At the r²SCAN+D3(BJ) level, CaMgP2Te5Se (P1) shows an excess enthalpy over a mechanical mixture of R3 CaMgP2Se6 and R3 CaMgP2Te6 of 6.169 meV per atom.

According to PBE0, CaMgP2TeSe5 (P1, no. 1) (remark: doubtful: it includes the strain energy of another functional's geometry) has an excess enthalpy over a mechanical mixture of R3 CaMgP2Se6 and R3 CaMgP2Te6 of 4.949 meV per atom.